Computed values

Cm2SeF4 in R-3m; r2SCAN; largest atomic moment 6.46 μB; magnetisation 0.00 T; lead of parallel spins over the best other order -3 meV per magnetic atom
UIrGe3 in I4mm; PBE; largest atomic moment 2.40 μB; magnetisation 0.00 T; size of the spin polarisation at Fermi level 0.0 %; lead of parallel spins over the best other order -18 meV per magnetic atom
Li5Cr2H12 in C2/m; r2SCAN; largest atomic moment 1.74 μB; magnetisation 0.00 T; lead of parallel spins over the best other order -73 meV per magnetic atom
Sc2MnPt in Fm-3m; r2SCAN; largest atomic moment 4.07 μB; magnetisation 0.62 T; size of the spin polarisation at Fermi level 48 %; lead of parallel spins over the best other order 6.5 meV per magnetic atom
FeNbV2O7 in P-1; r²SCAN+U; largest atomic moment 3.78 μB; magnetisation 0.10 T; lead of parallel spins over the best other order -91 meV per magnetic atom
TcOF2 in I4/mcm; r²SCAN+rVV10; largest atomic moment 1.26 μB; magnetisation 0.00 T; lead of parallel spins over the best other order -182 meV per magnetic atom
Co2HfSi in Pnma; r²SCAN+rVV10 (remark: the magnetic order is undecided); largest atomic moment 0.74 μB; magnetisation 0.00 T; size of the spin polarisation at Fermi level 0.0 %; lead of parallel spins over the best other order -3 meV per magnetic atom
NiMnSe2 in P-3m1; r2SCAN; largest atomic moment 4.23 μB; magnetisation 0.49 T; lead of parallel spins over the best other order 109 meV per magnetic atom
CaNpNi8B2 in P6/mmm; r2SCAN; largest atomic moment 3.32 μB; magnetisation 0.02 T; lead of parallel spins over the best other order -10 meV per magnetic atom
Mn2Co2Si in I41md; r²SCAN+rVV10; largest atomic moment 3.33 μB; magnetisation 0.00 T; size of the spin polarisation at Fermi level 0.0 %; lead of parallel spins over the best other order -93 meV per magnetic atom
MgTi2CrPd2 in P4/mmm; r2SCAN; largest atomic moment 1.85 μB; magnetisation 0.09 T; size of the spin polarisation at Fermi level 8 %; lead of parallel spins over the best other order 8 meV per magnetic atom
Ti6AlSnH2 in Fm-3m; r2SCAN (remark: the magnetic order is undecided); largest atomic moment 0.08 μB; magnetisation 0.08 T; size of the spin polarisation at Fermi level 10 %; lead of parallel spins over the best other order 0.8 meV per magnetic atom